Compound  Symmetry  Case  Theory  Remark  Result  observed
Pd$_{3}$Te$_{2}$  #63  -  r²SCAN  -  density ρ 9.62 g/cm^3; energy above the convex hull of competing phases 63 meV atom⁻¹; E$_{coh}$ 3.70 eV atom⁻¹; electronic density of states at the Fermi level N(E$_{F}$) 0.52 per eV per atom  density 9.87 g/cm³ (Rh3Te2 type, X-ray density, X-ray diffraction)
Ba5Nb2O9  P63/mmc  -  HSE06  -  computed smallest direct gap 0.76 eV; density ρ 5.75 g/cm^3; energy above the convex hull of competing phases 37 meV atom⁻¹  -
pyrochlore Y$_{2}$Ti$_{2}$O$_{7}$  #227  (100) face  r²SCAN  -  surface formation energy 1.8 J/m^2  -
NbO$_{2}$  #62  -  r²SCAN  -  site magnetic moment (max.) 0.46 Bohr magnetons; J$_{s}$ 0.31 T; abs(P(E$_{F}$)) 100 %; FM stabilisation energy against the most favourable competing order 13 meV per magnetic atom  -
Zr2Ta3C4O  R-3m  -  linear response in r2SCAN  -  λ$_{ep}$ 1.02  -
Mg$_{2}$OsO$_{6}$  #136  temperature: 300, grain: 50  Boltzmann equation in PET-MAD, on a structure that the potential relaxed and DFT didn't  -  direction-averaged κ$_{L}$ for 50 nm grains at 300 K from the phonon BTE with an MLIP 5.83 W/(m K)  -
GaHf$_{2}$SbO$_{8}$  #71  (110) face  r²SCAN  -  surface formation energy 1.4 J/m^2  -
NbCaN2  R-3m, No. 166  compare: mixture  PBEsol against the same mixture relaxed again  -  energy above the competing phase assemblage at the GGA-PBEsol level -36 meV atom⁻¹  -
PtIr$_{2}$TeSe$_{5}$  #62  -  HSE06  -  computed energy gap 0.5 eV  -
BeWN2  P63mc  (10-11) surface  r²SCAN  may be polar  surface formation energy 2.7 J/m^2  -
Rh$_{8}$Zn$_{3}$Si$_{5}$  #146  -  r²SCAN  -  E$_{f}$ -0.7 eV atom⁻¹  -
Cd$_{2}$SbAs  #19  temperature: 600, bands: hse06, carriers: electrons, doping: 19  strained cells' stresses (r2SCAN+rVV10)  -  longitudinal elastic modulus (AMSET input) 86 GPa  -
VSe  #194  -  Boltzmann equation in r2SCAN  without scattering by spins  lattice thermal conductivity anisotropy ratio κ$_{max}$/κ$_{min}$ at 300 K (BTE, r2SCAN) 1.56; lattice thermal conductivity along the least conductive direction at 300 K (BTE, r2SCAN) 15.30 W/(m K); κ$_{l}$,avg (300 K, phonon BTE, r2SCAN) 18.17 W/(m K); isotropically averaged lattice contribution to the thermal conductivity for a crystallite size of 20 nm at 300 K (DFT, r2SCAN) 7.8 W/(m K)  -
Tm$_{5}$S$_{7}$  #12  -  r2SCAN, from the Fermi surface  -  average Drude plasma frequency 2.27 eV  -
K$_{2}$Hg$_{2}$Sb$_{2}$Te$_{5}$Se  #31  temperature: 300  r²SCAN  -  r2SCAN-BTE phonon thermal conductivity at 300 K, maximised over all directions 0.30 W/(m K); r2SCAN-BTE orientationally averaged lattice thermal conductivity at 300 K in the isotopically pure limit 0.26 W/(m K); four-phonon scattering fraction for heat-carrying modes at 300 K from the Boltzmann transport equation with r2SCAN 16.8 %; thermal-conductivity-weighted median phonon mean free path at 300 K from r2SCAN BTE calculations 17.6 nm; phononic thermal conductivity κ$_{ph}$ parallel to the crystallographic a axis at 300 K from the BTE at the r2SCAN level 0.30 W/(m K); b-axis κ$_{l}$ at T = 300 K obtained by solving the BTE with the r²SCAN functional 0.20 W/(m K)  -
Mg$_{2}$SeS  #122  -  r²SCAN  -  E$_{f}$ -1.6 eV atom⁻¹  -